First-principles data

With HSE06 hybrid DFT, we obtain for a neutral O interstitial defect in cubic Ca3YAu4 (Im-3m, cubic) (32-atom host supercell) a density of states N(E) averaged over approximately E_F ± 0.4 eV of 0.500 states/eV per atom.
Calculations on a neutral Ta-on-Ru antisite in tetragonal TaRu2Pt (P4/mmm, tetragonal) (32-atom cell, chemical potentials of the pure elements) with DFT (PBEsol) yield an E_form of 0.18 eV.